First-principles data

formula & case & method & remark & result \\
\hline
H-terminated Si(110) (one H per surface Si atom) & etch step (*Si)(*SiH)2Si• + XeF2(g) → (*Si)(*SiH)2SiF + XeF(g) (the dangling bond taking F from XeF2), cell area 1.25 nm² & HSE06-D3(BJ)//r²SCAN+rVV10 & its k-points omit Γ, so the gap may be too wide & theoretical E$_{gap}$ (thin slab, incl. surface states, before reaction) 1.57 eV; energy of the highest occupied state of the initial slab, referenced to vacuum -5.28 eV; E$_{LUMO}$ − E$_{vac}$ of the slab before reaction -3.71 eV; theoretical electronic gap of the thin slab model at the TS geometry, counting surface states 1.17 eV \\
GaN (10$\bar{1}$0) facet with one Ga–NH$_2$ bond per top Ga and one N–H bond per top N & reaction N-Ga(NMe2)2* + NH3 → N-Ga(NH2)(NMe2)* + HNMe2 (co-reactant's ligand exchange; following N-H* + Ga(NMe2)3 → N-Ga(NMe2)2* + HNMe2; the grafted Ga is bonded to one NH and one NH2 of the surface), cell area 0.99 nm² & HSE06-D3(BJ)//r²SCAN+rVV10 & - & theoretical energy gap of the unreacted thin slab including surface states 2.37 eV; energy of the slab's highest occupied state with respect to vacuum prior to reaction -5.11 eV; vacuum-referenced LUMO level of the slab prior to the reaction -2.74 eV; theoretical gap between the highest occupied and lowest unoccupied levels of the reacted thin slab (surface states included, any gaseous product removed) 3.29 eV; highest occupied level of the slab relative to the vacuum level after the reaction and removal of any gaseous product -5.49 eV; position of the reacted slab's lowest empty electronic state relative to E$_{vac}$ after release of any product gas -2.19 eV \\
α-cristobalite SiO$_2$(101) surface with 4.9 single silanol groups/nm² & reaction Zr-O-H* + Zr(NMe2)4 → Zr-O-Zr(NMe2)3* + HNMe2 (next cycle's ligand exchange; following O-H* + ZrCl4 → O-ZrCl3* + HCl and then O-ZrCl3* + H2O → O-ZrCl2(OH)* + HCl and then O-ZrCl2(OH)* + H2O → O-ZrCl(OH)2* + HCl and then O-ZrCl(OH)2* + H2O → O-Zr(OH)3* + HCl; the grafted Zr is bonded to one O and one OH of the surface), cell area 1.63 nm² & r²SCAN+rVV10 & - & theoretical energy gap of the unreacted thin slab including surface states 6.42 eV; theoretical E$_{gap}$ (thin slab, incl. surface states, TS) 3.72 eV; theoretical gap between the highest occupied and lowest unoccupied levels of the reacted thin slab (surface states included, any gaseous product removed) 3.42 eV \\